{"formula": "Ag2F8NiSn", "sg": "P2/m", "xc": "r²SCAN+U", "number of electrons in occupied 5p states per Sn atom": 0.7, "mean energy of the filled tin 5p states measured from the valence band edge [eV]": -6.25, "number of electrons in occupied 2p states per F atom": 5.7, "mean energy of the filled fluorine 2p states measured from the valence band edge [eV]": -4.52}
{"formula": "ordered CoSe0.5S0.5", "sg": "P2", "xc": "r²SCAN+rVV10", "number of electrons in occupied 3d states per Co atom": 7.7, "EF-referenced center of mass of the occupied Co 3d partial DOS [eV]": -2.74, "number of electrons in occupied 4p states per Se atom": 4.5, "EF-referenced center of mass of the occupied Se 4p partial DOS [eV]": -4.23, "number of electrons in occupied 3p states per S atom": 4.6, "EF-referenced center of mass of the occupied S 3p partial DOS [eV]": -4.82}
{"formula": "double perovskite Cs2AgInF6", "sg": "Fm-3m", "xc": "DFT (r2SCAN)", "number of electrons in occupied 5p states per Cs atom": 5.9, "mean energy of the filled cesium 5p states measured from the valence band edge [eV]": -6.69, "number of electrons in occupied 4d states per Ag atom": 10, "mean energy of the filled silver 4d states measured from the valence band edge [eV]": -0.79, "number of electrons in occupied 5s states per In atom": 0.4, "mean energy of the filled indium 5s states measured from the valence band edge [eV]": -6.19}
{"formula": "Ag4CaZn2", "sg": "I4/mmm", "xc": "DFT (r2SCAN)", "number of electrons in occupied 4d states per Ag atom": 9.9, "EF-referenced center of mass of the occupied Ag 4d partial DOS [eV]": -5.19, "number of electrons in occupied 3d states per Zn atom": 10, "EF-referenced center of mass of the occupied Zn 3d partial DOS [eV]": -7.57}
{"formula": "AcKSr2Te4", "sg": "P2/m", "xc": "r²SCAN+rVV10", "number of electrons in occupied 3p states per K atom": 6.0, "mean energy of the filled potassium 3p states measured from the valence band edge [eV]": -13.08, "number of electrons in occupied 6d states per Ac atom": 1.8, "number of electrons in occupied 5f states per Ac atom": 0.4, "mean energy of the filled actinium 5f states measured from the valence band edge [eV]": -2.10, "number of electrons in occupied 5s states per Te atom": 1.8}
{"formula": "Ga2La6Pd", "sg": "P-62m", "xc": "DFT (r2SCAN)", "number of electrons in occupied 5d states per La atom": 2.2, "EF-referenced center of mass of the occupied La 5d partial DOS [eV]": -1.32, "number of electrons in occupied 4f states per La atom": 0.1, "EF-referenced center of mass of the occupied La 4f partial DOS [eV]": -1.03, "number of electrons in occupied 4d states per Pd atom": 9.2, "EF-referenced center of mass of the occupied Pd 4d partial DOS [eV]": -3.39}
{"formula": "C2H8AuClN4S2", "sg": "C2/c", "xc": "r²SCAN+rVV10", "number of electrons in occupied 5d states per Au atom": 9.6, "mean energy of the filled gold 5d states measured from the valence band edge [eV]": -2.81, "number of electrons in occupied 2p states per C atom": 1.9, "mean energy of the filled carbon 2p states measured from the valence band edge [eV]": -6.69, "number of electrons in occupied 2p states per N atom": 4.1, "mean energy of the filled nitrogen 2p states measured from the valence band edge [eV]": -6.50}
{"formula": "Y2MgCu3Ga4", "sg": "P-4m2", "xc": "DFT (r2SCAN)", "number of electrons in occupied 4d states per Y atom": 2.1, "EF-referenced center of mass of the occupied Y 4d partial DOS [eV]": -2.21, "number of electrons in occupied 3d states per Cu atom": 9.7, "EF-referenced center of mass of the occupied Cu 3d partial DOS [eV]": -3.39, "number of electrons in occupied 4s states per Ga atom": 1.2, "EF-referenced center of mass of the occupied Ga 4s partial DOS [eV]": -6.56}